Computed values

[DFT-r2SCAN] Ti6Hf2C5 (space group Cm), vanadium atom occupying a Hf lattice site (4-fold site), 1 out of 4: DOS within ~0.4 eV of EF = 0.460 states/eV per atom
[r2SCAN+SOC] AuAgCuIn (space group P3m1), (11-20) surface, 6.0 Å film (remark: doubtful): DOS within ~0.2 eV of EF = 0.340 states/eV per atom
[DFT-r2SCAN] Zn5Mg2O7 (space group Imm2), Hg atom occupying a Zn lattice site (site 1 of 3), 1 out of 10: substitution energy = 3.05 eV
[PET-OMAD-S+D3(BJ) (machine-learned potential)] (100) GaBaLiP2 surface (space group C2/m), d_slab = 5.4 Å: surface energy per unit area = 1.17 J/m2
[DFT-HSE06] Al2ScCNO (space group R-3m): calculated largest spacing between adjacent energy levels near the Fermi level = 1.103 eV, calculated energy gap between occupied and unoccupied states = 1.103 eV
[DFT (LDA)] Zn2CaSb2 (space group Amm2) (remark: doubtful: it includes the strain energy of another functional's geometry): formation energy per atom = -0.39 eV atom⁻¹
[MACE-MPA-0 (machine-learned potential)] BaGe7P12 (space group R-3), Sb substituting for Ge (6-fold site), 1 in 14: substitution energy = 0.16 eV
[DFT-PBEsol] Fe3MnN4 (space group I-42m), Cu atom occupying a Mn lattice site, 1 out of 4: substitution energy = 1.67 eV
[SevenNet-0 (machine-learned potential)] Sn5Ge3Si4 (space group P3m1), Al substituting for Ge (next to 3 Ge and 1 Sn), 1 in 9: substitution energy = 0.05 eV
[DFT-PBEsol] (10-10) Na3Ba3As2Bi surface (space group P-62m), d_slab = 7.1 Å: surface energy per unit area = 0.56 J/m2
[DFT-HSE06] FeMn4Ge3 (space group P-31m), neutral missing Fe atom, 32-atom supercell, elemental reference states (remark: doubtful: it includes the strain energy of another functional's geometry): ΔEf = 0.40 eV
[SevenNet-0 (machine-learned potential)] Ti3WRu4 (space group R-3m): formation energy per atom = -0.59 eV atom⁻¹